Task: estimate the rev-vdW-DF2 result for SiHF_ad → SiF_ad + H_ad on IrSi (011) (Si-terminated, axes b < a < c) (remark: not checked against measurements).
Answer: reaction energy for separately adsorbed reactants and products 0.08 eV

Task: estimate the rev-vdW-DF2 result for the reaction MoHCp(CO)3* + H* → MoH(CO)3* + CpH* on Mo(110) (remark: this method puts whole depositions too far uphill).
Answer: reaction energy for separately adsorbed reactants and products 0.47 eV